Simulation summary

crystal  space group  case  theory  result
orthorhombic Cu2CdGeTe2Se2  Fmm2  missing Cu atom (VCu), in the growth that favours it most  r2SCAN+rVV10 with HSE06 band edges  defect formation energy ΔHD,q (q = 0, EF = EV) 0.32 eV; defect formation energy ΔHD,q (q = -1, EF = EV) 0.35 eV
tetragonal Pb3SnTe4  P4/mmm  (001) face, terminated by SnTe over PbTe, from the bulk band edges  r2SCAN+rVV10  electron affinity (EA) 3.9 eV